Within r2SCAN, the 11 non-hydroxyl O atoms (those within 4 Å of the defect) at interstitial H (charge +1; as a hydroxyl; nearest metals Ga at 2.5 Å, Zn at 2.5 Å, Ga at 2.7 Å, Ga at 3.4 Å and In at 3.4 Å) in a-InGaZnO₄ obtained at a quenching rate of 270 K ps⁻¹ (remark: not checked against measurements; a learned potential made the glass; without the cell's charged background, about 0.2 eV higher per unit of positive charge) is found to have a site-averaged initial-state O 1s CLBE shift relative to the same sites without the defect of 0.19 eV.